When substitutional Ba on the Ce site in Co2CeSi2 (I4/mmm, #139) (substituted fraction x = 1/5) is calculated with PET-OMat-S (machine-learned potential), the substitution energy is 2.7 eV. We ran PBE+D3(BJ) on As substituting for Se in Nb2S3Se (P3m1) (1 in 4) and found that its substitution energy is 1.5 eV. We ran MACE-MPA-0+D3(BJ) (machine-learned potential) on substitutional Sn on the In site in Ga3InSe4 (P3m1, #156) (substituted fraction x = 1/4) and found that its substitution energy is 0.2 eV. When substitutional B on the Al site in AlSc2N3 (Cmc2_1, #36) (substituted fraction x = 1/6) is calculated with GGA-PBE (remark: doubtful: it includes the strain energy of another functional's geometry), the substitution energy is 1.9 eV. We ran MACE-MPA-0 (machine-learned potential) on substitutional Sb on the Cd site in ZnCdTe2 (R3m, #160) (substituted fraction x = 1/7) and found that its substitution energy is 2.0 eV. When substitutional O on the N site (site 5 of 6) in AlBN2 (Cm, #8) (substituted fraction x = 1/18) is calculated with MACE-MPA-0 (machine-learned potential) (remark: doubtful: it includes the strain energy of another functional's geometry), the substitution energy is -3.3 eV. When substitutional F on the O site (3-fold site) in γ-HMnO2 (substituted fraction x = 1/16) is calculated with r²SCAN, the substitution energy is -0.3 eV. We ran GGA-PBE on substitutional C on the As site (site 2 of 2) in Nb4As3P (C2, #5) (substituted fraction x = 1/12) (remark: doubtful) and found that its substitution energy is 2.0 eV. We ran GGA-PBEsol on substitutional P on the Se site (site 1 of 3) in a sheet of Ta2PdS3Se3 (substituted fraction x = 1/9) (remark: doubtful: it includes the strain energy of another functional's geometry) and found that its substitution energy is 1.2 eV. When substitutional Fe on the Ru site in AlAgRhRu (F-43m, #216) (substituted fraction x = 1/8) is calculated with LAK (remark: doubtful: it includes the strain energy of another functional's geometry), the substitution energy is -0.4 eV. When substitutional Sb on the Ge site (next to 1 Ge and 3 Sn) in SnSi2Ge3 (P3m1, #156) (substituted fraction x = 1/12) is calculated with LDA, the substitution energy is 0.8 eV. When substitutional W on the Mo site (next to 6 Te) in MoSeTe (P-6m2, #187) (substituted fraction x = 1/8) is calculated with GGA-PBE (remark: doubtful: it includes the strain energy of another functional's geometry), the substitution energy is 0.6 eV. When substitutional Pt on the Ni site in NiRu (R-3m, #166) (substituted fraction x = 1/16) is calculated with GGA-PBE, the substitution energy is -0.2 eV. When substitutional Ag on the Mg site in Mg2SrSb2 (P-3m1, #164) (substituted fraction x = 1/12) is calculated with PET-OMat-S (machine-learned potential), the substitution energy is 1.1 eV. When Cd substituting for Na in NaNbO3 (R3c) (1 in 8) is calculated with GGA-PBEsol (remark: doubtful: it includes the strain energy of another functional's geometry), the substitution energy is 2.4 eV. When substitutional In on the Zn site in ZnNa2GeO4 (C2/m, #12) (substituted fraction x = 1/4) is calculated with BLYP (remark: doubtful: it includes the strain energy of another functional's geometry), the substitution energy is 1.3 eV. When substitutional H on the O site in disilver oxide (P4_2/nnm, #134) (-1.6% (001) epitaxial strain, dopant fraction 1/8) is calculated with MACE-MPA-0 (machine-learned potential), the substitution energy is 1.1 eV. We ran rev-vdW-DF2 on Sb substituting for Te in IrTe2 (P-3m1) (1 in 18) (remark: doubtful: it includes the strain energy of another functional's geometry) and found that its substitution energy is 0.4 eV. We ran LDA on O substituting for N (site 1 of 3) in Al2NP (P3m1) (1 in 9) and found that its substitution energy is -1.8 eV. We ran GGA-PBE on P substituting for C (next to 3 Nb and 1 Si) in NbSiC2 (R3m) (1 in 14) and found that its substitution energy is 0.3 eV. We ran GGA-PBE on substitutional Al on the Si site (site 1 of 3) in SnSiC2 (P3m1, #156) (substituted fraction x = 1/9) (remark: doubtful: it includes the strain energy of another functional's geometry) and found that its substitution energy is 0.6 eV. When substitutional Sb on the Ge site (site 2 of 2) in GeSi2N4 (Pm, #6) (substituted fraction x = 1/4) is calculated with revTPSS (remark: doubtful: it includes the strain energy of another functional's geometry), the substitution energy is 4.6 eV. When substitutional Ta on the W site (next to 6 Se) in W2Se3Te (P3m1, #156) (substituted fraction x = 1/8) is calculated with PBE+D3(BJ), the substitution energy is -0.9 eV. We ran r²SCAN+rVV10 on substitutional Sn on the B site (3-fold site) in alpha-BIBO (C2, #5) (substituted fraction x = 1/12) (remark: doubtful: it includes the strain energy of another functional's geometry) and found that its substitution energy is 4.8 eV. We ran GGA-PBE on O substituting for N in GaN (Cmc21) (under +1.5% of biaxial strain in the (11-20) plane, 1 in 16) and found that its substitution energy is -1.0 eV. We ran PBEsol+D3(BJ) on substitutional S on the Te site (site 3 of 3) in BiSb3Se3Te3 (Cm, #8) (substituted fraction x = 1/9) (remark: doubtful: it includes the strain energy of another functional's geometry) and found that its substitution energy is -0.3 eV. When substitutional Pb on the Al site (next to 1 Al and 3 S) in Al2SeS (P-6m2, #187) (substituted fraction x = 1/16) is calculated with PET-OMat-S (machine-learned potential) (remark: doubtful: it includes the strain energy of another functional's geometry), the substitution energy is 1.6 eV. We ran LDA on substitutional Ta on the W site (site 2 of 4) in W4Se5Te3 (Pm, #6) (substituted fraction x = 1/8) (remark: doubtful: it includes the strain energy of another functional's geometry) and found that its substitution energy is -0.7 eV. When substitutional Zr on the Ti site (site 3 of 3) in Al9Nb3Ti4 (P4/mmm, #123) (substituted fraction x = 1/8) is calculated with r²SCAN, the substitution energy is -0.1 eV. We ran r²SCAN+rVV10 on substitutional Mg on the Tl site in TlLi3Te3 (Pm-3m, #221) (substituted fraction x = 1/8) (remark: doubtful) and found that its substitution energy is -1.2 eV. When P substituting for Ge in SiGe (P3m1) (1 in 18) is calculated with GGA-PBEsol (remark: doubtful), the substitution energy is 0.1 eV. When substitutional Pb on the Zr site in ZrSe (P6_3/mmc, #194) (substituted fraction x = 1/18) is calculated with r²SCAN (remark: doubtful: it includes the strain energy of another functional's geometry), the substitution energy is 3.3 eV.